Relaxed structures from a DFT study of Al(CH3)3 adsorbed on Mo(321) precovered with 7.2 CH3 per nm²

They can include metastable forms and reference structures, such as a clean host or a free molecule. Learned potentials proposed many of the starting structures, and made any amorphous part.

A slab (AlC11H33Mo66), relaxed in rev-vdW-DF2 with the first 30 atoms held:
111
Lattice="9.9571 0 0 -1.9914 11.1768 0 0 0 27.5" pbc="T T F"
Mo 0 0 6
Mo 7.966 1.863 6
Mo 5.974 3.726 6
Mo 3.983 5.588 6
Mo 1.991 7.451 6
Mo 0 9.314 6
Mo 2.987 0.532 6.841
Mo 0.996 2.395 6.841
Mo 8.961 4.258 6.841
Mo 6.97 6.121 6.841
Mo 4.978 7.983 6.841
Mo 2.987 9.846 6.841
Mo 5.974 1.065 7.683
Mo 3.983 2.927 7.683
Mo 1.991 4.79 7.683
Mo 0 6.653 7.683
Mo 7.966 8.516 7.683
Mo 5.974 10.379 7.683
Mo 8.961 1.597 8.525
Mo 6.97 3.46 8.525
Mo 4.978 5.322 8.525
Mo 2.987 7.185 8.525
Mo 0.996 9.048 8.525
Mo -0.996 10.911 8.525
Mo 3.983 0.266 9.366
Mo 1.991 2.129 9.366
Mo 0 3.992 9.366
Mo 7.966 5.854 9.366
Mo 5.974 7.717 9.366
Mo 3.983 9.58 9.366
Mo 6.98 0.814 10.229
Mo 4.996 2.668 10.236
Mo 3.017 4.527 10.211
Mo 1.006 6.395 10.224
Mo -0.974 8.253 10.2
Mo 6.971 10.128 10.223
Mo 0.032 1.321 11.053
Mo 7.994 3.164 11.071
Mo 6.003 5.03 11.069
Mo 4.018 6.898 11.062
Mo 2.026 8.764 11.058
Mo 0.041 10.618 11.051
Mo 3.017 1.877 11.882
Mo 1.006 3.729 11.879
Mo -0.984 5.606 11.856
Mo 6.984 7.45 11.869
Mo 4.977 9.339 11.872
Mo 3.008 11.164 11.909
Mo 1.997 6.051 12.713
Mo 7.971 9.775 12.694
Mo 8.002 0.47 12.817
Mo 5.996 2.284 12.85
Mo 3.959 4.218 12.836
Mo -0.019 7.926 12.819
Mo 0.953 1.049 13.445
Mo 6.962 4.809 13.443
Mo 8.998 3.037 13.478
Mo 4.99 6.753 13.481
Mo 2.954 8.477 13.502
Mo 0.973 10.455 13.452
Mo 3.811 1.563 14.292
Mo 7.907 7.179 14.331
Mo 5.904 9.023 14.32
Mo 1.926 3.466 14.35
Mo -0.087 5.276 14.353
Mo 3.903 10.793 14.425
C 9.125 1.262 14.906
H 6.612 2.626 14.877
C 5.143 5.048 14.945
C 1.079 8.694 14.892
H 8.309 0.486 15.03
H 0.304 7.886 15.004
H 4.373 4.244 15.071
C 5.85 1.876 15.278
H 0.053 0.779 15.412
H 6.06 4.632 15.446
H 1.982 8.279 15.429
H 0.704 9.526 15.537
H 8.827 2.106 15.582
H 4.813 5.89 15.603
H 6.512 1.135 15.81
H 7.181 9.786 15.927
C 1.551 5.04 16.015
H 1.307 6.125 15.977
C 7.57 8.73 15.958
H -1.296 8.899 15.996
H 2.18 10.864 15.976
H 5.355 2.412 16.11
H 2.655 5.056 16.066
C 2.686 2.299 16.213
C 8.608 5.94 16.197
H 2.936 1.242 16.446
H 8.78 4.859 16.404
H 7.521 6.061 16.388
H 1.613 2.359 16.486
C 2.868 10.567 16.797
H 3.242 2.938 16.919
H 7.253 8.326 16.931
Al 4.709 9.671 16.902
H 1.169 4.651 16.972
H -0.815 6.526 16.963
H 3.638 7.274 17.082
H 2.314 9.761 17.31
H 4.944 0.262 17.464
H 5.358 7.165 17.522
C 4.464 7.806 17.583
H 7.863 0.719 17.722
C 5.804 10.854 18.08
H 6.835 10.5 18.244
H 4.203 7.88 18.655
H 5.322 10.894 19.074

A slab (AlC11H33Mo66), relaxed in rev-vdW-DF2 with the first 30 atoms held:
111
Lattice="9.9571 0 0 -1.9914 11.1768 0 0 0 27.5" pbc="T T F"
Mo 0 0 6
Mo 7.966 1.863 6
Mo 5.974 3.726 6
Mo 3.983 5.588 6
Mo 1.991 7.451 6
Mo 0 9.314 6
Mo 2.987 0.532 6.841
Mo 0.996 2.395 6.841
Mo 8.961 4.258 6.841
Mo 6.97 6.121 6.841
Mo 4.978 7.983 6.841
Mo 2.987 9.846 6.841
Mo 5.974 1.065 7.683
Mo 3.983 2.927 7.683
Mo 1.991 4.79 7.683
Mo 0 6.653 7.683
Mo 7.966 8.516 7.683
Mo 5.974 10.379 7.683
Mo 8.961 1.597 8.525
Mo 6.97 3.46 8.525
Mo 4.978 5.322 8.525
Mo 2.987 7.185 8.525
Mo 0.996 9.048 8.525
Mo -0.996 10.911 8.525
Mo 3.983 0.266 9.366
Mo 1.991 2.129 9.366
Mo 0 3.992 9.366
Mo 7.966 5.854 9.366
Mo 5.974 7.717 9.366
Mo 3.983 9.58 9.366
Mo 6.975 0.812 10.222
Mo 4.998 2.662 10.223
Mo 2.999 4.535 10.239
Mo 1.024 6.387 10.223
Mo -0.981 8.256 10.225
Mo 6.993 10.12 10.206
Mo 0.038 1.317 11.053
Mo 7.993 3.186 11.06
Mo 6.016 5.033 11.065
Mo 4.019 6.904 11.069
Mo 2.034 8.749 11.061
Mo 0.033 10.629 11.058
Mo 4.972 0.013 11.869
Mo 2.991 1.872 11.885
Mo 1.002 3.736 11.881
Mo -0.979 5.602 11.896
Mo 6.983 7.472 11.863
Mo 4.984 9.318 11.888
Mo 7.963 0.469 12.709
Mo 3.974 4.186 12.735
Mo 0.008 7.959 12.733
Mo 5.949 2.343 12.833
Mo 1.972 6.067 12.848
Mo 7.939 9.797 12.784
Mo 0.965 1.116 13.447
Mo 8.927 2.912 13.447
Mo 0.973 10.391 13.426
Mo 6.986 4.888 13.484
Mo 4.975 6.645 13.451
Mo 3.023 8.617 13.491
Mo 3.895 1.564 14.347
Mo -0.06 5.332 14.347
Mo 5.98 9.092 14.342
Mo 1.87 3.392 14.364
Mo 7.899 7.187 14.358
Mo 3.914 10.862 14.363
C 7.13 3.156 14.95
C 3.178 6.88 14.949
H 6.322 2.384 15.063
H 2.381 6.105 15.09
H 8.027 2.674 15.434
H 4.086 6.412 15.429
H 6.833 4.001 15.624
H 2.887 7.731 15.617
H -0.6 8.012 15.945
H 7.388 0.558 16.025
C 3.493 3.09 16.036
H 3.308 4.187 16.006
H 0.664 6.841 16.042
C -0.442 6.909 16.002
H 6.636 10.533 16.017
C 5.523 10.632 16.019
H 4.599 3.045 16.108
C 4.578 0.256 16.204
H 3.474 0.436 16.245
C 0.62 4.056 16.202
C 6.642 7.826 16.205
H 0.726 2.968 16.411
H -0.463 4.238 16.378
H 6.792 6.739 16.396
H 5.559 7.964 16.407
H 2.727 10.341 16.356
H -0.604 10.27 16.539
H 5.093 0.834 16.986
H 3.077 2.706 16.98
H 1.173 4.615 16.975
H -0.836 6.555 16.967
H 7.202 8.395 16.962
H 5.146 10.236 16.975
H 1.07 0.542 17.516
H 1.834 8.105 17.622
C -0.555 10.678 17.565
H -1.289 10.111 18.167
Al 1.248 10.537 18.376
C 2.122 8.765 18.455
H 3.224 8.831 18.473
H 3.545 1.787 19.276
H 1.829 8.241 19.382
C 3.853 0.779 19.599
H 4.948 0.789 19.722
H 3.426 0.628 20.605

A slab (AlC11H33Mo66), relaxed in rev-vdW-DF2 with the first 30 atoms held:
111
Lattice="9.9571 0 0 -1.9914 11.1768 0 0 0 27.5" pbc="T T F"
Mo 0 0 6
Mo 7.966 1.863 6
Mo 5.974 3.726 6
Mo 3.983 5.588 6
Mo 1.991 7.451 6
Mo 0 9.314 6
Mo 2.987 0.532 6.841
Mo 0.996 2.395 6.841
Mo 8.961 4.258 6.841
Mo 6.97 6.121 6.841
Mo 4.978 7.983 6.841
Mo 2.987 9.846 6.841
Mo 5.974 1.065 7.683
Mo 3.983 2.927 7.683
Mo 1.991 4.79 7.683
Mo 0 6.653 7.683
Mo 7.966 8.516 7.683
Mo 5.974 10.379 7.683
Mo 8.961 1.597 8.525
Mo 6.97 3.46 8.525
Mo 4.978 5.322 8.525
Mo 2.987 7.185 8.525
Mo 0.996 9.048 8.525
Mo -0.996 10.911 8.525
Mo 3.983 0.266 9.366
Mo 1.991 2.129 9.366
Mo 0 3.992 9.366
Mo 7.966 5.854 9.366
Mo 5.974 7.717 9.366
Mo 3.983 9.58 9.366
Mo 6.992 0.804 10.202
Mo 4.984 2.684 10.211
Mo 2.992 4.535 10.239
Mo 1.006 6.377 10.231
Mo -0.966 8.237 10.22
Mo 6.997 10.122 10.18
Mo 7.993 3.182 11.024
Mo 2.022 8.765 11.044
Mo 0.033 1.327 11.054
Mo 6.004 5.071 11.075
Mo 4.012 6.902 11.072
Mo 0.043 10.624 11.063
Mo 5.008 9.305 11.849
Mo 4.99 0.034 11.851
Mo 2.977 1.845 11.879
Mo 0.986 3.731 11.932
Mo -0.954 5.596 11.946
Mo 6.995 7.457 11.875
Mo 7.948 0.483 12.729
Mo 5.971 2.378 12.7
Mo 7.955 9.804 12.668
Mo 3.945 4.159 12.752
Mo 2.006 6.102 12.836
Mo -0.007 7.928 12.81
Mo 6.927 4.821 13.448
Mo 3.069 8.621 13.376
Mo 0.981 1.069 13.523
Mo 8.918 2.941 13.486
Mo 1.052 10.418 13.52
Mo 5.029 6.693 13.593
Mo 5.933 9.064 14.348
Mo 4.025 10.961 14.3
Mo 3.997 1.584 14.353
Mo 2.014 3.399 14.365
Mo 7.994 7.25 14.413
Mo -0.184 5.088 14.522
H 2.106 6.313 14.828
C 3.021 7.002 14.852
Al -1.09 9.924 15.16
C 5.526 5.217 15.343
H 8.267 2.411 15.418
H 2.614 7.903 15.379
H 6.336 4.449 15.462
H 0.304 1.431 15.591
H 4.616 4.638 15.569
H 3.694 6.531 15.584
H 1.665 9.879 15.65
C 8.724 3.384 15.775
H 6.755 1.156 15.938
C 0.177 0.417 16.039
C 5.655 1.342 15.967
H 5.604 2.448 15.967
C 0.681 9.606 16.096
H 9.047 0.345 16.185
C 2.899 2.172 16.242
H 2.605 4.641 16.175
C 1.497 4.766 16.215
H 5.712 5.935 16.163
C 4.559 9.656 16.191
H 7.892 3.867 16.305
C 8.791 6.309 16.301
C 7.385 8.643 16.321
H 3.471 9.847 16.292
H 0.779 8.544 16.364
H 4.645 8.578 16.428
H 3.011 1.09 16.462
H 1.843 2.363 16.491
H -0.502 3.057 16.526
H -0.581 5.396 16.538
H 1.404 5.83 16.479
H 6.74 9.519 16.491
H 7.841 6.078 16.812
H 6.879 7.812 16.83
H 5.274 0.97 16.931
H -0.638 7.098 16.855
H 0.681 0.5 17.018
H 3.511 2.743 16.957
H 8.256 8.849 16.977
H 0.624 10.214 17.017
H 5.043 10.225 17.002
H 1.143 4.183 17.079

A slab (AlC11H33Mo66), relaxed in rev-vdW-DF2 with the first 30 atoms held:
111
Lattice="9.9571 0 0 -1.9914 11.1768 0 0 0 27.5" pbc="T T F"
Mo 0 0 6
Mo 7.966 1.863 6
Mo 5.974 3.726 6
Mo 3.983 5.588 6
Mo 1.991 7.451 6
Mo 0 9.314 6
Mo 2.987 0.532 6.841
Mo 0.996 2.395 6.841
Mo 8.961 4.258 6.841
Mo 6.97 6.121 6.841
Mo 4.978 7.983 6.841
Mo 2.987 9.846 6.841
Mo 5.974 1.065 7.683
Mo 3.983 2.927 7.683
Mo 1.991 4.79 7.683
Mo 0 6.653 7.683
Mo 7.966 8.516 7.683
Mo 5.974 10.379 7.683
Mo 8.961 1.597 8.525
Mo 6.97 3.46 8.525
Mo 4.978 5.322 8.525
Mo 2.987 7.185 8.525
Mo 0.996 9.048 8.525
Mo -0.996 10.911 8.525
Mo 3.983 0.266 9.366
Mo 1.991 2.129 9.366
Mo 0 3.992 9.366
Mo 7.966 5.854 9.366
Mo 5.974 7.717 9.366
Mo 3.983 9.58 9.366
Mo 6.983 0.807 10.244
Mo 4.988 2.66 10.227
Mo 3.004 4.527 10.201
Mo 1.025 6.391 10.209
Mo -0.984 8.245 10.203
Mo 6.98 10.129 10.207
Mo 2.029 8.764 11.043
Mo 0.036 10.633 11.041
Mo 0.029 1.342 11.071
Mo 8.011 3.179 11.066
Mo 6 5.046 11.056
Mo 4.017 6.892 11.091
Mo 3.021 1.884 11.891
Mo 1.044 3.741 11.919
Mo -0.982 5.572 11.852
Mo 6.969 7.495 11.875
Mo 4.989 9.282 11.886
Mo 2.994 11.162 11.904
Mo 7.948 0.424 12.746
Mo 1.968 6.102 12.749
Mo -0.021 7.936 12.715
Mo 7.965 9.826 12.707
Mo 6.012 2.356 12.811
Mo 4 4.231 12.814
Mo 7.059 4.896 13.373
Mo 0.949 10.439 13.422
Mo 0.966 1.083 13.455
Mo 9.006 2.938 13.584
Mo 4.976 6.715 13.582
Mo 2.947 8.518 13.572
Mo 3.907 10.87 14.246
Mo 7.996 7.245 14.297
Mo 3.833 1.49 14.38
Mo 1.992 3.526 14.38
Mo -0.027 5.311 14.375
Mo 5.986 9.022 14.477
H 6.145 2.535 14.853
C 7.036 3.243 14.862
C 4.208 4.806 14.953
H 1.341 8.713 15.203
C 9.475 1.427 15.298
H 4.751 5.779 15.302
H 0.37 0.699 15.447
H 6.653 4.172 15.363
H 8.58 0.808 15.477
H 4.778 4.072 15.541
H 3.266 4.991 15.509
H 7.708 2.797 15.61
H -0.972 8.695 15.666
C 7.902 8.885 15.882
H 7.874 9.987 15.87
C 2.087 8.546 16.023
C 5.31 0.864 16.139
H -0.367 2.142 16.132
Al 4.036 7.907 16.053
H 6.414 0.733 16.22
C 2.633 2.087 16.219
C 8.502 5.986 16.167
H 7.429 6.303 16.23
C 1.119 4.732 16.28
H 2.692 0.982 16.362
H 1.576 2.294 16.442
H 8.456 4.919 16.434
H 5.176 1.907 16.472
H 1.123 5.823 16.47
H 5.837 10.363 16.543
H 1.628 7.717 16.59
H 2.085 4.403 16.687
H 2.06 9.451 16.65
C 5.27 9.448 16.78
H 4.84 0.224 16.902
H 0.366 4.269 16.936
H 7.69 8.534 16.902
H 3.235 2.569 17.008
H -0.918 6.527 16.962
H 4.361 9.826 17.283
H 5.854 8.901 17.534
C 4.191 6.715 17.643
H 3.468 5.886 17.665
H 5.201 6.277 17.733
H 4.019 7.314 18.555

A slab (AlC11H33Mo66), relaxed in rev-vdW-DF2 with the first 30 atoms held:
111
Lattice="9.9571 0 0 -1.9914 11.1768 0 0 0 27.5" pbc="T T F"
Mo 0 0 6
Mo 7.966 1.863 6
Mo 5.974 3.726 6
Mo 3.983 5.588 6
Mo 1.991 7.451 6
Mo 0 9.314 6
Mo 2.987 0.532 6.842
Mo 0.996 2.395 6.842
Mo 8.961 4.258 6.842
Mo 6.97 6.121 6.842
Mo 4.978 7.983 6.842
Mo 2.987 9.846 6.842
Mo 5.974 1.064 7.683
Mo 3.983 2.927 7.683
Mo 1.991 4.79 7.683
Mo 0 6.653 7.683
Mo 7.966 8.516 7.683
Mo 5.974 10.378 7.683
Mo 8.961 1.597 8.525
Mo 6.97 3.46 8.525
Mo 4.978 5.322 8.525
Mo 2.987 7.185 8.525
Mo 0.996 9.048 8.525
Mo -0.996 10.911 8.525
Mo 3.983 0.266 9.366
Mo 1.991 2.129 9.366
Mo 0 3.992 9.366
Mo 7.966 5.854 9.366
Mo 5.974 7.717 9.366
Mo 3.983 9.58 9.366
Mo 6.974 0.811 10.222
Mo 4.997 2.661 10.223
Mo 2.998 4.535 10.239
Mo 1.024 6.387 10.221
Mo -0.981 8.257 10.225
Mo 6.993 10.12 10.206
Mo 0.037 1.316 11.052
Mo 7.993 3.186 11.06
Mo 6.016 5.032 11.065
Mo 4.018 6.903 11.069
Mo 2.034 8.75 11.063
Mo 0.034 10.63 11.06
Mo 4.972 0.016 11.874
Mo 2.99 1.872 11.887
Mo 1 3.737 11.882
Mo -0.978 5.601 11.894
Mo 6.984 7.47 11.859
Mo 4.985 9.315 11.886
Mo 7.961 0.468 12.708
Mo 3.973 4.183 12.737
Mo 0.008 7.96 12.73
Mo 5.948 2.345 12.834
Mo 1.97 6.066 12.848
Mo 7.94 9.799 12.783
Mo 0.966 1.116 13.449
Mo 8.927 2.91 13.446
Mo 4.973 6.642 13.449
Mo 0.973 10.393 13.436
Mo 6.987 4.886 13.483
Mo 3.022 8.621 13.491
Mo -0.057 5.337 14.347
Mo 5.981 9.086 14.337
Mo 3.892 1.557 14.358
Mo 1.866 3.393 14.366
Mo 7.891 7.183 14.35
Mo 3.92 10.866 14.363
C 3.174 6.875 14.934
C 7.13 3.157 14.95
H 6.323 2.385 15.069
H 2.373 6.102 15.079
H 8.03 2.676 15.431
H 4.075 6.412 15.431
H 6.837 4.002 15.625
H 2.877 7.735 15.588
H -0.641 8.042 15.898
H 7.414 0.552 16.008
C 3.487 3.109 16.033
H 3.299 4.205 16.002
H 0.695 6.91 16.044
C -0.408 6.956 16.012
H 6.674 10.539 15.983
C 5.561 10.628 16.005
H 4.593 3.066 16.093
C 4.645 0.317 16.188
C 0.613 4.08 16.207
C 6.635 7.807 16.2
H 3.547 0.439 16.341
H 0.742 2.994 16.418
H -0.471 4.239 16.391
H 6.781 6.719 16.394
H 5.552 7.946 16.395
H 2.797 10.413 16.407
H -0.375 10.273 16.619
H -0.842 6.545 16.938
H 5.158 0.898 16.971
H 3.08 2.722 16.98
H 1.164 4.647 16.976
H 7.184 8.375 16.965
H 5.196 10.232 16.965
H 2.681 8.6 17.627
C -0.51 10.11 17.704
H -1.58 10.261 17.922
H 2.359 6.947 18.206
H 0.04 10.922 18.212
Al 0.161 8.356 18.335
C 2.107 8.009 18.359
H 7.917 7.278 19.239
H 2.502 8.28 19.355
H -0.658 6.196 19.54
C -0.973 7.252 19.513
H -0.907 7.623 20.552

A slab (AlC11H33Mo66), relaxed in rev-vdW-DF2 with the first 30 atoms held:
111
Lattice="9.9571 0 0 -1.9914 11.1768 0 0 0 30" pbc="T T F"
Mo 0 0 6
Mo 7.966 1.863 6
Mo 5.974 3.726 6
Mo 3.983 5.588 6
Mo 1.991 7.451 6
Mo 0 9.314 6
Mo 2.987 0.532 6.841
Mo 0.996 2.395 6.841
Mo 8.961 4.258 6.841
Mo 6.97 6.121 6.841
Mo 4.978 7.983 6.841
Mo 2.987 9.846 6.841
Mo 5.974 1.065 7.683
Mo 3.983 2.927 7.683
Mo 1.991 4.79 7.683
Mo 0 6.653 7.683
Mo 7.966 8.516 7.683
Mo 5.974 10.379 7.683
Mo 8.961 1.597 8.525
Mo 6.97 3.46 8.525
Mo 4.978 5.322 8.525
Mo 2.987 7.185 8.525
Mo 0.996 9.048 8.525
Mo -0.996 10.911 8.525
Mo 3.983 0.266 9.366
Mo 1.991 2.129 9.366
Mo 0 3.992 9.366
Mo 7.966 5.854 9.366
Mo 5.974 7.717 9.366
Mo 3.983 9.58 9.366
Mo 6.974 0.813 10.224
Mo 4.998 2.661 10.225
Mo 3 4.535 10.241
Mo 1.026 6.387 10.224
Mo -0.98 8.257 10.225
Mo 6.993 10.121 10.206
Mo 0.038 1.318 11.052
Mo 7.992 3.187 11.062
Mo 6.016 5.032 11.068
Mo 4.02 6.904 11.071
Mo 2.035 8.75 11.062
Mo 0.034 10.63 11.059
Mo 4.973 0.013 11.874
Mo 2.993 1.87 11.888
Mo 1.003 3.735 11.881
Mo -0.978 5.601 11.896
Mo 6.984 7.472 11.863
Mo 4.987 9.316 11.887
Mo 7.963 0.47 12.708
Mo 3.973 4.184 12.741
Mo 0.009 7.96 12.731
Mo 5.947 2.343 12.838
Mo 1.971 6.065 12.848
Mo 7.941 9.799 12.783
Mo 0.968 1.116 13.448
Mo 8.928 2.911 13.448
Mo 0.972 10.39 13.433
Mo 6.988 4.89 13.486
Mo 4.977 6.646 13.454
Mo 3.022 8.618 13.492
Mo -0.057 5.342 14.348
Mo 5.985 9.096 14.34
Mo 3.889 1.55 14.363
Mo 1.869 3.388 14.367
Mo 7.903 7.191 14.358
Mo 3.913 10.862 14.364
C 7.132 3.157 14.952
C 3.18 6.886 14.963
H 6.32 2.389 15.07
H 2.386 6.11 15.107
H 8.027 2.676 15.44
H 4.092 6.423 15.438
H 6.837 4.008 15.62
H 2.887 7.745 15.623
H -0.598 8.032 15.935
H 7.392 0.565 16.011
C 3.49 3.091 16.045
H 3.298 4.186 16.015
C -0.422 6.932 16.004
H 0.683 6.878 16.047
C 5.552 10.643 16.009
H 6.666 10.566 15.986
H 4.595 3.049 16.112
C 4.605 0.27 16.195
C 0.614 4.073 16.204
C 6.648 7.832 16.209
H 3.503 0.375 16.337
H 0.736 2.985 16.408
H -0.47 4.237 16.39
H 6.798 6.746 16.405
H 5.566 7.974 16.407
H 2.775 10.363 16.392
H 5.103 0.843 16.993
H 3.077 2.699 16.987
H 1.167 4.636 16.974
H -0.821 6.574 16.966
H 7.206 8.403 16.968
H 5.191 10.247 16.971
H 9.584 0.875 18.412
H -0.357 2.58 18.863
H 3.048 1.381 19.235
C 9.482 1.559 19.271
H 8.448 1.483 19.644
H 0.697 10.882 19.63
C 2.695 0.728 20.05
Al 0.891 1.233 20.649
H 3.453 0.746 20.847
C 0.498 1.445 22.561
H 9.38 1.51 22.785
H 0.966 2.368 22.945
H 0.92 0.621 23.158

A slab (AlC11H33Mo66), relaxed in rev-vdW-DF2 with the first 30 atoms held:
111
Lattice="9.9571 0 0 -1.9914 11.1768 0 0 0 30" pbc="T T F"
Mo 0 0 6
Mo 7.966 1.863 6
Mo 5.974 3.726 6
Mo 3.983 5.588 6
Mo 1.991 7.451 6
Mo 0 9.314 6
Mo 2.987 0.532 6.841
Mo 0.996 2.395 6.841
Mo 8.961 4.258 6.841
Mo 6.97 6.121 6.841
Mo 4.978 7.983 6.841
Mo 2.987 9.846 6.841
Mo 5.974 1.065 7.683
Mo 3.983 2.927 7.683
Mo 1.991 4.79 7.683
Mo 0 6.653 7.683
Mo 7.966 8.516 7.683
Mo 5.974 10.379 7.683
Mo 8.961 1.597 8.525
Mo 6.97 3.46 8.525
Mo 4.978 5.322 8.525
Mo 2.987 7.185 8.525
Mo 0.996 9.048 8.525
Mo -0.996 10.911 8.525
Mo 3.983 0.266 9.366
Mo 1.991 2.129 9.366
Mo 0 3.992 9.366
Mo 7.966 5.854 9.366
Mo 5.974 7.717 9.366
Mo 3.983 9.58 9.366
Mo 6.974 0.812 10.223
Mo 4.997 2.661 10.225
Mo 2.999 4.535 10.24
Mo 1.025 6.387 10.223
Mo -0.981 8.256 10.225
Mo 6.993 10.12 10.206
Mo 0.037 1.317 11.052
Mo 7.992 3.187 11.061
Mo 6.015 5.032 11.068
Mo 4.019 6.904 11.071
Mo 2.034 8.75 11.062
Mo 0.034 10.63 11.059
Mo 4.973 0.015 11.874
Mo 2.99 1.871 11.887
Mo 1.001 3.736 11.881
Mo -0.979 5.602 11.897
Mo 6.983 7.472 11.864
Mo 4.985 9.317 11.887
Mo 7.961 0.47 12.707
Mo 3.972 4.184 12.74
Mo 0.008 7.959 12.73
Mo 5.946 2.342 12.836
Mo 1.97 6.066 12.848
Mo 7.939 9.799 12.784
Mo 0.964 1.116 13.447
Mo 8.926 2.912 13.446
Mo 0.97 10.389 13.432
Mo 6.987 4.89 13.486
Mo 4.976 6.646 13.454
Mo 3.021 8.616 13.491
Mo -0.059 5.339 14.349
Mo 5.984 9.095 14.341
Mo 3.888 1.547 14.36
Mo 1.868 3.388 14.367
Mo 7.903 7.191 14.359
Mo 3.91 10.861 14.364
C 7.128 3.156 14.951
C 3.177 6.886 14.961
H 6.318 2.385 15.063
H 2.385 6.106 15.097
H 8.024 2.672 15.433
H 4.09 6.42 15.433
H 6.833 4 15.626
H 2.884 7.735 15.631
H -0.599 8.029 15.938
H 7.387 0.566 16.005
C 3.483 3.091 16.041
H 3.324 4.191 16.016
C -0.423 6.929 16.004
C 5.552 10.644 16.009
H 6.666 10.571 15.989
H 4.588 3.016 16.104
H 0.682 6.877 16.05
C 4.597 0.258 16.193
C 0.612 4.063 16.205
C 6.649 7.836 16.211
H 3.495 0.377 16.326
H 0.719 2.974 16.41
H -0.47 4.245 16.38
H 6.806 6.751 16.406
H 5.567 7.972 16.412
H 2.75 10.351 16.393
H 5.095 0.827 16.995
H 3.066 2.707 16.985
H 1.166 4.62 16.978
H -0.82 6.574 16.968
H 7.207 8.41 16.967
H 5.191 10.25 16.972
H -0.581 11.095 18.727
H 0.754 9.948 18.937
H -0.937 9.411 19.103
C -0.236 10.232 19.327
Al -0.226 10.696 21.243
H 7.154 10.852 21.569
H 2.288 10.416 21.822
H 3.787 0.928 21.924
C -1.921 10.824 22.226
C 1.471 11.074 22.156
H 0.038 0.537 22.875
H 7.911 9.955 22.896
H 1.401 11.005 23.251
